Calculated properties

1. orthorhombic TiW intermetallic [Cmmm, orthorhombic]: DFT (PBEsol) unit-cell parameter a 3.138 Å, lattice parameter b 4.508 Å, unit-cell parameter c 4.423 Å, density 12.30 g cm⁻³, mean nearest-neighbour distance 2.712 Å, shortest W–neighbor distance in the first coordination shell 2.712 Å
2. monoclinic scandium indium aluminum nitride Sc3In3AlN7 [Cm, monoclinic], +3% equibiaxial strain in (001): PBE+rVV10L computed bandgap 1.2 eV